DFT results

HSE06 gives the (010) facet of Sc-Pd-Au compound ScPdAu4 (#12) (8.6 Å film) (remark: doubtful: it includes the strain energy of another functional's geometry) a surface energy σ of 1.2 J m-2. PBEsol+DMFT predicts that the V-Au compound VAu5 (#10) has a largest lasting magnetic moment of any d shell in the paramagnetic regime of 3.159 μ_B and a largest instantaneous d-electron local moment of 3.357 μ_B. r2SCAN+D3(BJ)-ATM+SOC predicts that the (100) facet of lanthanum iridium rhodium arsenide (LaIrRhAs2) (#129) (4.3 Å film) has an electron work function of 3.7 eV. r2SCAN gives a neutral Ir-site vacancy (4-fold site) in molybdenum iridium boride (Mo2Ir3B5) (#44) (50-atom cell) an average outward movement of the atoms coordinating the defect site of -0.063 angstrom and a largest displacement magnitude among host-lattice atoms of 0.126 angstrom. r2SCAN-L predicts that Ru substituting for Zr in monoclinic zirconium dioxide (#14) (1 in 8) has a net spin magnetisation per cell of 2 μ_B and a highest spin moment of any atom of 1.486 μ_B. HSE06 gives Sc substituting for Hf in hafnium cobalt silicide (HfCoSi) (#62) (1 in 8) (remark: doubtful: it includes the strain energy of another functional's geometry) a substitution energy E_sub of 0.1 eV. SevenNet-0 (machine-learned potential) gives titanium aluminum oxide (TiAl7O12) (#1) a V/N of 9 Å³/atom. PBEsol gives the (101) surface of Fe3B2 (P4/mbm) (6.3 Å film) an electron work function of 4.6 eV.